First-principles data

Hf₆CoNi₃Si₆ (Cm, no. 8); optB88-vdW (remark: doubtful: it includes the strain energy of another functional's geometry); mixing enthalpy with respect to Cmcm Hf₃Co₂Si₃ and Cmcm Hf₃Ni₂Si₃ 1.060 meV per atom